Calculated properties

c-In2O3, indium vacancy next to nitrogen on the oxygen site, charge +1, spin 1/2, on the In site with 6 O at a mean 2.19 Å, about C1 symmetry, nucleus: In with 6 O at 2.11 to 2.39 Å, 3.55 Å from the atom with the most spin
functional: HSE06 hybrid DFT
remark: this charge is never the stable one; the isotropic part lacks core polarization
indium-115 isotropic HFC constant: 14.7 MHz
axial hyperfine parameter b for indium-115 (with A∥ = a + 2b): 1.47 MHz

gaseous SiFI2, name: fluorodiiodosilyl radical
functional: binary-encounter-Bethe (BEB) theory on G0W0 levels//ωB97X-D3(BJ)
remark: not checked against measurements
kiz (Maxwellian, Te = 2 eV): 6.9e-16 m³/s
kiz (Maxwellian, Te = 3 eV): 5e-15 m³/s
kiz (Maxwellian, Te = 5 eV): 2.8e-14 m³/s
kiz (Maxwellian, Te = 10 eV): 1.3e-13 m³/s

isolated slab of 6 cation layers cleaved from bulk rutile TiO2 (P42/mnm) along the (110) plane, 2×1 lateral cell (38 Å²), no adsorbates, 1 substitutional Ce at Ti sites, dopants in the film centre
functional: r2SCAN+rVV10
remark: not checked against measurements; the k-mesh can miss a band edge
IP (surface with the higher vacuum level): 7.77 eV
ionization potential (IP) at the face with the lower vacuum level: 7.34 eV
electron affinity (EA) at the higher-vacuum-level face: 5.81 eV
electron affinity relative to the lower of the film's two vacuum levels: 5.38 eV
calculated bandgap energy (counting any surface states): 2.0 eV

bare α-quartz SiO2(0001), closed by siloxane bridges, reaction ZrCp(NMe2)3 → Zr(C5H5)(NMe2)2* + NMe2* (dissociative adsorption), 1.44 nm² cell
functional: HSE06-D3(BJ)//r2SCAN+rVV10 with a ωB97M-V cluster correction
remark: r2SCAN+rVV10 missed its lab check on barriers; may be largely strain; the saddle may be that of another motion
energy barrier relative to the adsorbed reactants: 2.81 eV
transition state energy ETS referenced to the non-interacting reactants: 2.01 eV
effective activation barrier E_eff (maximum height of any state above any preceding state): 2.81 eV

conversion of adsorbed Ir(CH2CHCH2)(CO)3 and adsorbed oxygen into adsorbed Ir(CH2CHCH2)(CO)2 and adsorbed CO2 on Ir(211)
functional: r2SCAN+rVV10//rev-vdW-DF2
remark: the same calculation in rev-vdW-DF2 missed its lab check
activation energy Ea (reference: reactants adsorbed separately): 0.69 eV

Ru (space group P63/mmc), H-O pair (interstitial H and interstitial O), 96-site supercell, 4.14 Å apart, sharing no host neighbours, H beside 6 Ru, O beside 4 Ru
functional: r2SCAN meta-GGA
change in total relaxation volume on association of the two defects: -0.1 Å^3
maximum displacement d_max of the host atoms: 0.38 Å
q_Bader(H): -0.20 e
minimum H-Ru distance: 1.92 Å
q_Bader(O): -0.96 e
minimum O-Ru distance: 1.88 Å

surface reaction HCO_ads → CO_ads + H_ads on Ti5Si3(0001), Si/Ti termination
functional: optB88-vdW//rev-vdW-DF2
remark: the same calculation in rev-vdW-DF2 missed its lab check; the program warned about an electronic state
ETS − EIS, with the adsorbed reactant as initial state: 1.12 eV

bare monoclinic-phase ZrO2(-111), reaction TiCl4 → TiCl3* + Cl* (dissociative adsorption), in-plane supercell area of 1.33 nm²
functional: RPBE//r2SCAN+rVV10
remark: r2SCAN+rVV10 missed its lab check on barriers
energy barrier relative to the adsorbed reactants: 0.47 eV
transition state energy ETS referenced to the non-interacting reactants: -0.47 eV
reverse barrier height: 0.20 eV

a shorted capacitor of polar (Pca21) ZrO2 (001) between W(110) electrodes, 10 cation planes thick, bcc W strained to fit the film, abrupt single-domain model, polarization counted from cubic fluorite, at the interface that the polarization points away from
functional: r2SCAN+rVV10
remark: not checked against measurements
O(film)–W(electrode) contacts per unit interface area: 17.5 per nm²
shortest O(film)–W(electrode) distance: 2.04 Å
⟨d⟩ of O(film)–W(electrode) contacts: 2.16 Å
Zr(film)–W(electrode) contacts per unit interface area: 28.8 per nm²
shortest Zr(film)–W(electrode) distance: 2.98 Å
⟨d⟩ of Zr(film)–W(electrode) contacts: 3.46 Å

the aqueous cleavage of the Si-N bond of SiF3-N(SiH3)2 (a cluster model of silicon nitride) by H3PO4, 4 further explicit waters, etchant at 1 mol/L, associative path
functional: ωB97M-V/SMD//B3LYP-D4
remark: this method missed its lab check
relative free energy of the product complex (PC) at 25 °C, with the sum of the isolated reactants set to zero: -11.7 kJ/mol

SiHMe3 adsorbed on bare rutile TiO2(110), intact molecule, surface coverage 0.87 nm^-2
functional: rev-vdW-DF2//r2SCAN+rVV10
remark: not checked against measurements; depends on the slab's thickness; at best metastable, as a reacted form is lower in r2SCAN+rVV10
adsorption energy E_ads (negative = exothermic): -0.81 eV

GaAs (gallium arsenide) (space group F-43m), ordered alloy with Sb on 1 of 8 As sites, Ga8As7Sb (F-43m), uncharged cell, pure shear stress on (111) along [11-2], other stresses zero
functional: HSE06 on r2SCAN geometries
remark: on a coarse k-mesh that may miss the band edges
band gap at the r2SCAN peak stress (highest occupied to lowest unoccupied level, zero if the solute adds carriers): 0.00 eV

a free-standing (100) film of 6 cation layers cut from polar orthorhombic (Pca21) HfO2, polar axis c, 1×2 cell, bare, doped with 1 Mg for Hf and 1 O vacancy per 51 Å² cell, dopants in the outermost cation layer
functional: LDA on r2SCAN+rVV10 geometries
remark: the same calculation in r2SCAN+rVV10 missed its lab check; the doped film is only metastable; the doped film is only metastable with the dopants in the middle; includes a rearrangement of a face with the dopants in the middle
E_seg, energy with the dopant at the segregated site minus that with it at the film center: -1.493 eV per Mg

4H-SiC, gold on the carbon site, polytype 4H, h site of the C sublattice, defect charge +1
functional: PBEsol (partly with r2SCAN force constants) + T-matrix
remark: not checked against measurements; the defect's scattering is probably a little low; a charged defect's resonance can depend on the cell's size; from a small supercell, whose images affect the defect strongly
lowest phonon resonance frequency (sharp or broad resonance) in the scattering phase shifts: 1.5 THz

bare (110) surface of GaP, etch step *GaCl + Cl2(g) → *GaCl-Cl + Cl (on 1 P), where Cl is shared with Ga (Cl2 splitting its Cl-Cl bond; once the site has reacted with 1 Cl2), simulation cell of 1.25 nm²
functional: HSE06-D3(BJ)//r2SCAN+rVV10
remark: not checked against measurements; a barrierless path may exist; a higher saddle may lie on the way; a lower path may exist; the molecule first splits at other atoms; the saddle covers only a later part of the step; the saddle covers only part of the step
activation energy of the reverse reaction: 0.07 eV

the reaction TiBr4* → TiBr3* + Br* on Al-terminated Al3Ti(110) precovered with 5.7 C2H5 per nm², 1.4 nm² cell
functional: harmonic transition-state theory on r2SCAN+rVV10//rev-vdW-DF2
remark: the same calculation in rev-vdW-DF2 missed its lab check on clean surfaces' barriers; the barrier may be too high, as the path starts above the reactants' lowest state; the program warned about an electronic state; the layer rearranges into a higher form than its reference, and a lower one may exist; only an estimate, as no saddle converged; may be too fast, as any rise to the separated fragments isn't counted
log10(k1/s⁻¹), forward step, T = 200 °C: 3.8
log10(k1/s⁻¹), forward step, T = 300 °C: 5.3
log10(k1/s⁻¹), forward step, T = 400 °C: 6.4
log10 of the reactive sticking coefficient at 300 °C, neglecting site blocking by the layer: -8.1

a free-standing (101) film of 6 cation layers cut from tetragonal (P42/nmc) ZrO2, indexed on a 3.6 × 3.6 × 5.2 Å cell, bare, doped with 2 Ga for Zr and 1 O vacancy per 45 Å² cell, dopants in the middle layers
functional: r2SCAN+rVV10
remark: not checked against measurements; the doped film is only metastable
mean doping-induced bond-vector change in cation layer 1 from the surface, averaged over both faces: 0.14 Å
mean doping-induced bond-vector change in cation layer 2 from the surface, averaged over both faces: 0.15 Å
mean doping-induced bond-vector change in cation layer 3 from the surface, averaged over both faces: 0.41 Å

ruthenium at the coincidence-lattice interface of rhodium (111) with the nitrogen-terminated (0001) face of WC-type TaN, solute replacing the most open Rh atom, one per 1.00 nm², 16:13 surface-cell coincidence, 13.9° rotation, strain on TaN 1.5% and 1.5%
functional: r2SCAN meta-GGA
remark: not checked against measurements; an idealized interface, with no sites tried inside the TaN
solute binding energy relative to a substitutional site in bulk Rh, negative if bound: -0.05 eV

hydroxylated α-Al2O3(1-102), with 4.1 terminal OH and 4.1 bridging OH per nm², after adsorbing 3.3 HCl per nm², surface area of 1.22 nm² per cell
functional: r2SCAN+rVV10
remark: the starting surface has a lower form
Bader charge state (average net charge) of newly added Cl attached to 1 Al: -0.79 e
mean Cl-Al bond distance for added Cl coordinated to 1 Al: 2.321 Å

solution-phase oxidation by ClO⁻ of the Ge–Si linkage in GeH3–SiH3 (a cluster mimicking SiGe, with water as solvent), one-step oxidation, [etchant] = 1 M, 3 extra explicit H2O
functional: ωB97M-V/C-PCM//B3LYP-D4
remark: this method missed its lab check; the change with temperature is unreliable; only the oxidant's O transfer was searched, and its Cl transfer may be much faster; ωB97M-V's barriers for Ge and SiGe are far above those from measured etch rates
per-bond log10 TST rate (rate in s⁻¹) for 1 M etchant at T = 80 °C: 2.7

hydroxylated rutile-phase SnO2(110) with 4.7 on-top OH and 4.7 bridging OH per square nanometre, surface O atom (bonded to 2 Sn, and to In of the adsorbate; 0.7 Å below the adsorbate-free surface's top heavy atom) beside the adsorbed product of the step O-InMe2* + H2O → O-InMe(OH)* + CH4 (earlier: InMe3 binds at O-H and loses Me as CH4), areal coverage of 0.78 per square nanometer
functional: r2SCAN on r2SCAN+rVV10 geometries
remark: the product may have lower forms
ground-state Bader charge of O: -1.28 e
Bader charge on O in the core-hole state, including the charge of the hole: -0.79 e

the gas-phase ion-pair formation e⁻ + CoCp(C2Me2)(CO) → CoCp(C2Me2)⁻ + CO⁺ + e⁻, C2Me2: 2-butyne
functional: PBE0-D3(BJ)//ωB97X-D3(BJ)
remark: not checked against measurements; the double hybrid and the other functionals disagree
thermochemical threshold at 0 K: 14.18 eV

Au-Al compound AuAl2 (space group Fm-3m), copper on the gold site, Δμi ≤ 0 and vacancy E_f ≥ 0 as the only bounds on the rich limits, no limits from other compounds
functional: RPBE on r2SCAN geometries
remark: not checked against measurements
defect formation energy of dissolved Cu, Au-rich chemical potentials, bulk Cu reference: 0.80 eV
defect formation energy of dissolved Cu, Al-rich chemical potentials, bulk Cu reference: -0.45 eV

non-crystalline In-Zn oxide of metal composition In:Zn = 1:2, metal with a share of the trapped electrons at interstitial H (charge -1; with two electrons trapped on metals)
functional: LAK on r2SCAN geometries
remark: such values missed their lab check; a learned potential made the glass; most sites may ionize in a larger cell; most sites include a lasting rearrangement of the glass; most sites are probably less stable than at charge +1
magnitude of the ⁶⁷Zn quadrupole coupling constant C_Q, averaged over 16 sites where the metal is Zn: 20.0 MHz
lower end of the range of ⁶⁷Zn C_Q magnitudes across 16 sites occupied by zinc: 11.3 MHz
unsigned ⁶⁷Zn QCC (C_Q), max. over 16 Zn sites: 42.1 MHz
1σ variation over 16 Zn sites in the unsigned ⁶⁷Zn NMR quadrupolar coupling C_Q: 7.2 MHz